Simulation summary

- LiNbN$_2$ (lithium niobium nitride) (Pnma): r2SCAN meta-GGA net magnetization 0.0 Bohr magnetons per atom
- KSr2YPtZn3 (P3m1): r2SCAN meta-GGA net magnetization 0.0 Bohr magnetons per atom
- NaBe4P3 (Cmcm): r2SCAN meta-GGA net magnetization 0.0 Bohr magnetons per atom
- Hf$_6$Ge$_7$Se$_7$ (Amm2): r2SCAN+rVV10 net magnetization 0.0 Bohr magnetons per atom
- Ge2AsTe3I (R-3m): r2SCAN+D4 net magnetization 0.0 Bohr magnetons per atom
- Li-Cu compound Li$_6$Cu$_7$ (R$\bar{3}$m): r2SCAN meta-GGA net magnetization 0.0 Bohr magnetons per atom
- Hf$_2$As$_4$O$_{13}$ (P2$_1$): r2SCAN meta-GGA net magnetization 0.0 Bohr magnetons per atom
- Cs-Sc-Ru-Sn compound CsSc$_3$Ru$_2$Sn (I4/mmm): DFT (PBEsol) net magnetization 0.0 Bohr magnetons per atom
- Ti3AgAu2Al3 (Cmcm): r2SCAN meta-GGA net magnetization 0.1 Bohr magnetons per atom
- CrNb$_4$V$_2$SiO$_{20}$ (P2): r2SCAN+rVV10 net magnetization 0.0 Bohr magnetons per atom
- Ni-Pt-Cu-Al compound Ni$_2$PtCu$_2$Al$_5$ (R$\bar{3}$m): r2SCAN meta-GGA net magnetization 0.0 Bohr magnetons per atom
- Zn2Ti3Nb2N4 (R-3m): r2SCAN meta-GGA net magnetization 0.0 Bohr magnetons per atom
- Pt$_4$SnSi$_3$ (platinum tin silicide) (P2$_1$): r2SCAN meta-GGA net magnetization 0.0 Bohr magnetons per atom
- TlAuS$_2$ (thallium gold sulfide) (Pnnm): HSE06 hybrid DFT net magnetization 0.0 Bohr magnetons per atom
- SrPd(CN)$_4$ (I4/m): r2SCAN+rVV10 net magnetization 0.0 Bohr magnetons per atom
- AgAl$_3$As$_2$S$_2$ (P$\bar{4}$m2): r2SCAN meta-GGA net magnetization 0.0 Bohr magnetons per atom